ScInGa2O6 (R3) by DFT-PBEsol (remark: doubtful) => orientationally averaged effective hole mass (harmonic average) 1.803 m_e
ScInGaAlO6 (R3) by DFT-PBEsol => Hill-averaged shear modulus G<sub>H</sub> 90.71 GPa, modulus of elasticity (Hill average) 236.2 GPa, C11 347.3 GPa, C12 161.7 GPa, C13 124.2 GPa, C33 288.8 GPa
MoWTaP<sub>3</sub> (P3m1), V<sub>P</sub><sup>×</sup> center (next to 3 Mo and 3 Ta), 24-atom host supercell by DFT-PBEsol => N(E) within ~0.4 eV of E<sub>F</sub> 0.500 states/eV per atom
In<sub>3</sub>PSb<sub>2</sub> (Cm), V<sub>P</sub><sup>×</sup> center, 30-atom host supercell by DFT-r2SCAN (remark: doubtful) => net μ<sub>spin</sub> per cell 0.250 Bohr magnetons, maximum local spin moment 0.032 Bohr magnetons
Sn4S7Se (R3m) by DFT-PBE => a 7.526 Å, unit-cell parameter c 18.20 Å
BiLiI<sub>4</sub> (Imma), (110) surface plane, t<sub>film</sub> = 6.3 Å by DFT-PBEsol => CBM depth below vacuum 4.0 eV
STO (SrTiO<sub>3</sub>) (P4mm) by DFT (LDA) => a 3.857 Å, unit-cell parameter c 3.859 Å
ordered AlAs<sub>0.5</sub>Sb<sub>0.5</sub> (R3m), (11-20) surface plane, t<sub>film</sub> = 14.6 Å by revTPSS => valence band maximum below the vacuum level 5.0 eV
GeSiO4 (P21/c), (001) surface, 9.4 Å film by PW91 => calculated minimum vertical band gap 2.394 eV
cinnabar (mercury sulfide), (10-10) surface plane, t<sub>film</sub> = 4.8 Å by DFT-PBEsol (remark: doubtful: a label or description may not fit the structure that was computed) => surface energy per unit area 0.4 J/m^2
TaHfSi<sub>2</sub> (R-3m) by DFT-PBEsol => a 3.663 Å, unit-cell parameter c 18.11 Å, volumetric mass density 9.841 g/cm³, average nearest-neighbor distance 2.580 Å, shortest interatomic contact 2.561 Å
molybdenum mononitride (MoN) (P6<sub>3</sub>/mmc), Ru<sub>Mo</sub> center (site 1 of 2), substituted fraction x = 1/16 by DFT-r2SCAN => N(E) within ~0.4 eV of E<sub>F</sub> 0.422 states/eV per atom
sodium orthovanadate (Na<sub>3</sub>VO<sub>4</sub>) (I-42m), Zr<sub>V</sub> center, substituted fraction x = 1/4 by DFT-r2SCAN => net μ<sub>spin</sub> per cell 1 Bohr magnetons, maximum local spin moment 0.195 Bohr magnetons
Sn<sub>5</sub>Mn<sub>6</sub>MgGe (P6mm) by DFT-r2SCAN => E<sub>f</sub> 0.0 eV per atom
wurtzite ZnO (P63mc) by DFT-r2SCAN => E<sub>f</sub> -1.6 eV per atom; vs expt.: formation enthalpy -83.17 kcal/mol (powder, 298 K, inactive, BET 0.5 m2/g)
GaIn<sub>3</sub>Te<sub>2</sub>Se<sub>2</sub> (P3m1), As<sub>Te</sub> center (next to 3 Ga), substituted fraction x = 1/8 by PBE+D3(BJ) (remark: doubtful: the moment doesn't fit the electron count, so bands are partly filled on this k-mesh) => net μ<sub>spin</sub> per cell 0.544 Bohr magnetons, maximum local spin moment 0.029 Bohr magnetons
Ba<sub>3</sub>NBi (P6<sub>3</sub>/mmc), (10-10) surface plane, t<sub>film</sub> = 6.7 Å by AM05 => valence band maximum below the vacuum level 2.4 eV
HfSeTe, Sb substituting for Se in a sheet, 14.3% Sb by DFT (LDA) => N(E) within ~0.4 eV of E<sub>F</sub> 0.221 states/eV per atom
ruthenium ditelluride (RuTe<sub>2</sub>) (Pa-3) by DFT-r2SCAN => N(E) within ~0.4 eV of E<sub>F</sub> 0.395 states/eV per atom
Al<sub>2</sub>In<sub>2</sub>N<sub>3</sub>P (Cm), Al<sub>P</sub><sup>×</sup> center, 32-atom supercell, referenced to the pure elements by DFT-r2SCAN => formation energy E<sub>f</sub> 4.5 eV
dipotassium molybdate (K<sub>2</sub>MoO<sub>4</sub>) (Fd-3m) by PBE0 => calculated widest gap in the density of states around E<sub>F</sub> 6.850 eV, calculated energy gap between occupied and unoccupied states 6.850 eV
cadmium oxide (CdO) (Fm-3m), F<sub>O</sub> center, substituted fraction x = 1/16 by DFT-PBE => a 4.803 Å, average distance from the dopant site to its 6 nearest neighbors 2.486 Å, ΔV<sub>atom</sub>/V<sub>atom</sub> 1.297 %
WNbTa<sub>2</sub>O<sub>6</sub> (Cm) by DFT-PBEsol => E<sub>f</sub> -2.2 eV per atom
InBTeF<sub>4</sub> (F-43m), (110) surface plane, t<sub>film</sub> = 13.6 Å by DFT-PBE (remark: doubtful: the cells may differ in a second way, such as a distortion that only some of them made, so their differences needn't come from the stated change) => N(E) within ~0.2 eV of E<sub>F</sub> 0.158 states/eV per atom
Ga2SeS (P63mc) by r2SCAN+D3(BJ) => mean atomic volume 23 Å³/atom
InGaAl2O6 (Cm) by mBJ => orientationally averaged effective hole mass (harmonic average) 3.323 m_e
BiSbI6 (R3), sheet, 1 layer by MACE-MPA-0+D3(BJ) (machine-learned potential) => cleaving energy 0.2 J/m^2
α-PbO2-type germania, V<sub>Ge</sub><sup>×</sup> center, 24-atom host supercell by DFT-PBEsol => net μ<sub>spin</sub> per cell 4 Bohr magnetons, maximum local spin moment 0.495 Bohr magnetons
NiFeB<sub>2</sub> (P2<sub>1</sub>/m) by DFT-PBE (remark: doubtful: it includes the strain energy of another functional's geometry) => E<sub>f</sub> -0.3 eV per atom
Mg<sub>2</sub>Sb<sub>2</sub>Yb (P-3m1, #164), (0001) facet, 22.2 Å thin film by HSE03 (remark: 4f levels left out) => valence band maximum below the vacuum level 4.1 eV
SnNi<sub>3</sub> (P6<sub>3</sub>/mmc), (0001) surface plane, t<sub>film</sub> = 4.2 Å by DFT-r2SCAN => work function φ 4.7 eV
ordered Sn<sub>0.25</sub>Si<sub>0.25</sub>Ge<sub>0.5</sub> (I-42d), (110) surface plane, slab thickness 8.3 Å, H-passivated by DFT (LDA) => valence band maximum below the vacuum level 4.7 eV